Formula & Symmetry & System & Theory & Remark & Result & lab value \\
\hline
InGaS2 & I4/mcm & at 300 K & DFT-r2SCAN & - & frequency below which phonons contribute 50% of κ$_L$ in 100 nm grains 102 1/cm; frequency below which phonons contribute 90% of κ$_L$ in 100 nm grains 185 1/cm & - \\
Ca$_3$Si$_2$O$_7$ & Ima2, no. 46 & - & DFT-r2SCAN & - & n$_a$ 1.678; refractive index for light polarized along the b axis 1.675; refractive index for polarisation parallel to the c-axis 1.674 & refractive index 1.65 (kilchoanite, at 589 nm, greatest principal value) \\
MnZnTe$_2$ & R3m, no. 160 & - & r²SCAN+rVV10 & - & average phonon frequency of the Zn atoms 135 1/cm; average phonon frequency of the Mn atoms 161 1/cm; average phonon frequency of the Te atoms 107 1/cm & - \\
Sn$_2$BiYO$_7$ & Imma, no. 74 & mobile holes (h⁺) & r²SCAN with spin–orbit coupling & - & max. power factor/τ (T = 300 K) 5.1 ×10¹⁰ W/(m K² s); max. power factor/τ (T = 600 K) 16 ×10¹⁰ W/(m K² s); max. power factor/τ (T = 900 K) 25 ×10¹⁰ W/(m K² s) & - \\
Bi3Se4 & R-3m & - & PBEsol with spin–orbit coupling & - & bulk resistivity at room temperature 89.0 μΩ cm & - \\
MnGa2AlS6 & C2/c & at 600 K & DFT-r2SCAN & - & lattice thermal conductivity κ$_L$ in the a direction 2.1 W/(m K); phonon thermal conductivity along b 2.2 W/(m K); lattice thermal conductivity κ$_l$ in the c direction 2.6 W/(m K) & - \\
MgGeAs2 & I-42d & holes & PBEsol on HSE06 bands with spin–orbit coupling & - & carrier drift mobility in the a direction at 300 K 390 cm²/Vs; carrier drift mobility in the c direction at 300 K 890 cm²/Vs & - \\
AuNi$_4$Sc & F$\bar{4}$3m, no. 216 & - & DFT-r2SCAN & - & vibrational contribution to the free energy at 50 K 33 meV/atom; vibrational contribution to the free energy at 100 K 30 meV/atom; vibrational contribution to the free energy at 200 K 12 meV/atom; vibrational contribution to the free energy at 298 K -16 meV/atom; vibrational contribution to the free energy at 600 K -144 meV/atom; vibrational contribution to the free energy at 1000 K -374 meV/atom & - \\
Mo$_2$VCrO$_6$ & R3, no. 146 & - & r²SCAN+U & - & average phonon frequency of the Cr atoms 296 1/cm; average phonon frequency of the V atoms 275 1/cm; average phonon frequency of the Mo atoms 225 1/cm; average phonon frequency of the O atoms 459 1/cm & - \\
La$_2$CaSe$_4$ & I$\bar{4}$2d, no. 122 & - & r²SCAN+rVV10 and r²SCAN & - & largest longitudinal component of the piezoelectric stress tensor in any direction 0.35 C/m2; effective d$_{33}$ along the optimum direction 6.3 pC/N; largest shear component of the piezoelectric strain tensor 12.0 pC/N; absolute value of the hydrostatic piezoelectric charge coefficient 0.0 pC/N; longitudinal g$_{max}$ 35.0 mV m/N; max. coupling kt² 0.7 % & - \\
AlGaCoO$_4$ & P4$_1$22, no. 91 & - & r²SCAN+U & without LO-TO splitting & maximum zone-center phonon frequency (no LO-TO splitting) 747 1/cm & - \\
ordered Mg$_{0.25}$Hg$_{0.25}$Zn$_{0.5}$S & I$\bar{4}$2m, no. 121 & conduction electrons & HSE06 with spin–orbit coupling & - & absolute Seebeck coefficient S(T = 900 K) at doping level N = 1e+18 cm⁻³ -442 μV/K; absolute Seebeck coefficient S(T = 900 K) at doping level N = 1e+19 cm⁻³ -250 μV/K; absolute Seebeck coefficient S(T = 900 K) at doping level N = 1e+20 cm⁻³ -94 μV/K & - \\
half-Heusler IrTiAs & F$\bar{4}$3m, no. 216 & at a temperature of 300 K & DFT-r2SCAN & - & percentage ratio of third-order to harmonic forces under classical thermal sampling 13; four-phonon scattering as a percentage of all scattering of heat-carrying phonons 3; wave-like tunneling share of κ$_L$ in percent 1 & - \\
SnHPO$_3$ & Cc, no. 9 & at a temperature of 300 K & r²SCAN+rVV10 & - & phonon frequency at which cumulative κ$_{lat}$ reaches 50% of the total 37 1/cm; phonon frequency at which cumulative κ$_{lat}$ reaches 90% of the total 86 1/cm & - \\
CdI2-type CoO$_2$ & - & - & r²SCAN+U+rVV10 & - & heat capacity per unit mass at constant volume and 298 K 0.549 J/(g K) & - \\
GaN & - & - & DFT-r2SCAN & - & average linear CTE at 1000 K 6.0 ppm/°C; average linear CTE at 1300 K 6.1 ppm/°C & - \\